{"formula": "ScInZnSe3(010) surface", "sg": "#11", "case": "3.9 Å film", "xc": "HSE06 hybrid DFT", "theoretical min. direct gap [eV]": 2.834}
{"formula": "Zn3SSe2", "sg": "#119", "xc": "HISS+SOC", "theoretical min. direct gap [eV]": 2.893}
{"formula": "Tl2HfSe3", "sg": "#11", "xc": "HISS+SOC", "theoretical min. direct gap [eV]": 1.281}
{"formula": "AgAlO2", "sg": "P63/mmc", "case": "(10-10) surface, 10.0 Å film", "xc": "HISS", "theoretical min. direct gap [eV]": 4.244}
{"formula": "InBP2", "sg": "#160", "xc": "r2SCAN meta-GGA", "remark": "doubtful: the gap is so narrow that the bands may be crossed or inverted", "theoretical min. direct gap [eV]": 0.062}
{"formula": "LaInO3", "sg": "P21/m", "xc": "r2SCAN meta-GGA", "theoretical min. direct gap [eV]": 3.233}
{"formula": "Ba2MgF6(10-10) surface", "sg": "#164", "case": "9.9 Å film", "xc": "GGA-PBEsol", "theoretical min. direct gap [eV]": 5.304}
{"formula": "MgBe2P2", "sg": "P-3m1", "case": "(10-11) surface, 14.0 Å film", "xc": "HSEsol", "theoretical min. direct gap [eV]": 2.382}